Computed values

crystal & method & remark & log10(k$_{f}$/s⁻¹) at 200 °C & log10(k$_{f}$/s⁻¹) at 300 °C & log10(k$_{f}$/s⁻¹) at 400 °C & log₁₀(k_−1/s⁻¹), reverse step, per site with θ = 1 for each reacting adsorbate, T = 300 °C \\
\hline
the reaction cyclo[CH2CH2CHCHCH]* → CpH* + H* on Ru(10-11) & harmonic transition-state theory on rev-vdW-DF2 & this method missed its lab check on barriers & 12.7 & 12.9 & 12.9 & 6.4 \\